Compound & Symmetry & Case & Method & Remark & Result \\
\hline
hexagonal UPt2Al3 & P6/mmm, no. 191 & - & rMS-RPBEl & not the ground state & density of states within about 0.2 eV of the Fermi level 0.924 states/eV per atom; spin polarisation near the Fermi level 51.93 %; largest spin moment on one atom 1.988 μB \\
monoclinic Hf2Al2C3 & C2/m, no. 12 & - & PBEsol & - & density of states within about 0.2 eV of the Fermi level 0.287 states/eV per atom \\
tetragonal Ca2NiLi3Ga4 & P-4m2, no. 115 & - & HSE06 & - & density of states within about 0.2 eV of the Fermi level 0.405 states/eV per atom \\
cubic HfPdAgAl & F-43m, no. 216 & - & LDA & - & density of states within about 0.2 eV of the Fermi level 0.389 states/eV per atom; mean Fermi velocity 5.256 10⁵ m/s \\
orthorhombic MnFe3Co3 & Fmm2, no. 42 & -1.2% strain applied along the [010] axis & PBEsol & - & density of states within about 0.2 eV of the Fermi level 1.224 states/eV per atom; spin polarisation near the Fermi level -19.33 %; largest spin moment on one atom 2.565 μB; energy relative to the unstrained cell 1.474 meV/atom; uniaxial stress, positive in tension -3.152 GPa \\
hexagonal RuI3 (ruthenium(III) iodide) & P63/mcm, no. 193 & +3% [0001]/[1-100] shear strain & r²SCAN+D3(BJ) & - & density of states within about 0.2 eV of the Fermi level 0.962 states/eV per atom; energy relative to the unstrained cell 0.457 meV/atom; shear stress 0.157 GPa \\
trigonal Ta2MoSe4Te2 & P3m1, no. 156 & ε_biax = +4.5% in the (0001) plane, all other strains zero & HSE12s+SOC & - & density of states within about 0.2 eV of the Fermi level 0.434 states/eV per atom \\
monoclinic Ag5Tl3 & C2/m, no. 12 & - & r²SCAN & doubtful: the cells may differ in a second way, such as a distortion that only some of them made, so their differences needn't come from the stated change & density of states within about 0.2 eV of the Fermi level 0.262 states/eV per atom \\
tetragonal In3GaAs3P & P4/mmm, no. 123 & (001) in-plane biaxial strain of +2.4% & mTASK & - & density of states within about 0.2 eV of the Fermi level 0.500 states/eV per atom \\
monoclinic TiAu4 & C2/m, no. 12 & - & HSE06 & - & density of states within about 0.2 eV of the Fermi level 0.347 states/eV per atom; energy relative to the I4/m structure 54.05 meV/atom \\
tetragonal Ni3Pt4Cu & P4/mmm, no. 123 & uniaxial ε_[001] = +3%, ε_⊥ = 0 & LDA & - & density of states within about 0.2 eV of the Fermi level 1.506 states/eV per atom; spin polarisation near the Fermi level -35.63 %; largest spin moment on one atom 0.635 μB; magnetocrystalline anisotropy (positive for an easy axis) 0.221 meV/atom; magnetocrystalline anisotropy per volume (positive for an easy axis) 2.721 MJ/m³; orbital moment of the most magnetic element 0.004 μB \\
tetragonal La2In2Ge2O & I4/mmm, no. 139 & - & PBEsol+SOC & - & density of states within about 0.2 eV of the Fermi level 0.535 states/eV per atom \\